DFT results

Al(C2H5)3 adsorbed on Al-terminated Al3Ta(110) precovered with 2.9 N(CH3)2 per nm² (1.4 nm² cell) was studied in optB88-vdW//rev-vdW-DF2 (remark: the same calculation in rev-vdW-DF2 missed its lab check on clean surfaces; it may split as it lands; an adsorbed state may be short-lived; it binds differently on the clean surface), where its weakening of adsorption relative to the clean surface (positive if weaker) equals 0.54 eV. Within r2SCAN on HSE06 geometries, a Hf<sub>Si</sub>-S<sub>O</sub> pair in quartz (SiO<sub>2</sub>) (space group P3<sub>2</sub>21) (charge +1, spin 1/2, about C1 symmetry, nucleus: O with 2 Si at 1.62 Å, 3.25 Å from the atom with the most spin) is found to have an e²qQ/h for ¹⁷O of -5.12 MHz and a N↑ − N↓ in the atom's Voronoi cell of 0.019 electrons. The etch step (*Ge)GeBr3 → *GeBr + GeBr2(g) (GeBr2 leaving; once the site has reacted with 2 HBr) on (2×1) Ge(100) with one hydrogen atom chemisorbed on each atom of the surface dimers (simulation cell of 1.28 nm²) was studied in r2SCAN+rVV10 (remark: this method missed its lab check on desorption; may include the relief of strain in an etched pit), where its reaction energy to separated products equals 1.09 eV. Within TASK, an N dangling bond (backed by three Ga) with S in place of the N near the interface of SiO2 on the polar faces of GaN (1.1 Å into the GaN from interface 2, the N face, (000-1), of GaN against SiO2) (remark: one site in one model; one charge is only metastable; the carrier is trapped on other atoms nearby; the same calculation in HSE06 missed its lab check) is found to have an E(+2/+1) − E<sub>V</sub>, with E<sub>V</sub> of GaN of -1.19 eV and an E(+1/0) − E<sub>V</sub>, with E<sub>V</sub> of GaN of -0.16 eV. A N<sub>O</sub>-N<sub>O</sub> pair in HfZrO<sub>4</sub> (space group Pc) (polar orthorhombic phase, Hf and Zr in alternate (001) planes, charge +3, spin 1/2, on the O site with 2 Hf and 1 Zr at a mean 2.11 Å and the O site with 2 Hf and 2 Zr at a mean 2.19 Å, about C1 symmetry, nucleus: O with 1 Hf at 2.01 Å and 2 Zr at 2.05 to 2.13 Å, 2.89 Å from the atom with the most spin) was studied in HSE06, where its oxygen-17 hyperfine interaction tensor eigenvalue closest to zero equals -3.82 MHz, its intermediate-magnitude principal value of the ¹⁷O hyperfine tensor equals -3.97 MHz, its ¹⁷O HFC principal value A<sub>ii</sub> (greatest in magnitude) equals -11.3 MHz and its core contribution to the ¹⁷O Fermi contact term equals 1.77 MHz. Decohesion at a (10-10) layer of interstitial hydrogen atoms in GaN (space group P6<sub>3</sub>mc) (wurtzite phase, H areal density 3.02 nm⁻², i.e. 1 per 2 in-plane primitive cells, no net charge, cleavage between atomic layers separated by 1.84 Å, mixed Ga/N termination on each side) was studied in PBEsol on rescaled r2SCAN geometries (remark: not checked against measurements), where its change in work of separation per H solute atom vs. the undoped crystal, without surface relaxation equals -3.12 eV, its maximum traction under rigid separation (estimated at the r2SCAN peak-traction opening) equals 26.3 GPa and its peak traction change Δσ<sub>max</sub>/σ<sub>max</sub>,0 relative to the pure crystal (estimated at the r²SCAN peak opening) equals -27.1 %. Within PBEsol, w-BeO:Zn with Zn at 4.17% of cation sites (zero stress, single Be<sub>46</sub>Zn<sub>2</sub>O<sub>48</sub> SQS, homogeneous polarization switching via the nonpolar h-BN-like phase) (remark: the same calculation in r2SCAN+rVV10 missed its lab check; real films switch at far lower fields) is found to have an intrinsic E<sub>c</sub> from the steepest slope of the path (forward) of 49.9 MV/cm and an intrinsic E<sub>c</sub> from the steepest slope of the path (backward) of 49.7 MV/cm. An In atom (bonded to 5 O; 3.09 Å from the defect) at interstitial H (charge -1; as H on metal; nearest metals In at 1.8 Å, In at 2.0 Å, In at 3.1 Å, In at 3.2 Å and In at 3.2 Å) in amorphous In<sub>2</sub>O<sub>3</sub> was studied in HSE06 on r2SCAN geometries (remark: such values missed their lab check, which had only other elements; a learned potential made the glass; usually not the lowest form at this charge), where its quadrupole coupling constant C_Q of ¹¹⁵In equals -218 MHz. Within DD-r2SCAN, a Cl<sub>O</sub>-F<sub>i</sub> pair in baddeleyite (ZrO<sub>2</sub>) (lowest formation energy configuration for each q) (remark: not checked against measurements) is found to have a minimum principal component of the elastic dipole tensor for q = 0 (positive = expansive) of 4.0 eV, a middle principal value of the elastic dipole tensor P<sub>ij</sub> at q = 0 (positive = expands the crystal) of 12.8 eV and a largest principal value of the elastic dipole tensor in charge state 0 (positive for lattice expansion) of 18.8 eV. Within r²SCAN, Nb dissolved interstitially in amorphous silicon nitride SiN:H with 20% H (charge state +3, averaged over the lowest-energy site in each cell) (remark: the glass is a bond-switching model; the guest binds to a flaw of the glass in some cells) is found to have an electrons lost by Nb according to Bader charge analysis of 1.96 e and a net magnetic moment (spin) of 1.5 μB. Within r2SCAN+rVV10//rev-vdW-DF2, the reaction RuCl2* → RuCl* + Cl* on Ru/Si-terminated CsCl-type RuSi(110) precovered with 14.4 Si per nm² (0.97 nm² cell) (remark: the same calculation in rev-vdW-DF2 missed its lab check on clean surfaces' barriers; the surface itself rearranges; an adsorbed state may be short-lived; the saddle has no imaginary mode on a rigid slab; a lower path, on which other bonds change too, may exist) is found to have an activation barrier relative to the adsorbed reactant of 0.59 eV. Within r2SCAN with half a core hole, an O atom (neighbours Ga at 1.85 Å (which has 4 O), Ga at 1.96 Å (5 O), In at 2.13 Å (5 O)) in amorphous In-Ga-O with In:Ga = 1:5 (pristine structure from quench run 2, 1 eV line broadening, absolute energy scale set by the measured peak of ZnO) (remark: such values missed their lab check; a learned potential made the glass) is found to have an oxygen K-edge photoabsorption onset (defined by σ reaching 0.25 Mb) of 532.11 eV, an O K-edge absorption centroid position in the 528–548 eV window of 539.17 eV, an energy of the 1st of 4 peaks in the oxygen K-edge X-ray absorption spectrum of 533.9 eV, an energy of the 2nd of 4 peaks in the O K-edge XANES of 536.1 eV, an energy of the 3rd of 4 absorption maxima at the oxygen K edge of 538.9 eV and a photon energy of the 4th of 4 absorption maxima at the oxygen K edge of 541.0 eV.